formula & symmetry & case & functional & remark & density of states N(E) averaged over approximately E$_{F}$ ± 0.2 eV [states/eV per atom] \\
\hline
Pt$_{3}$YAs & I4mm & (1 0 0) slab, film thickness 4.0 Å & DFT-PBEsol & doubtful & 0.593 \\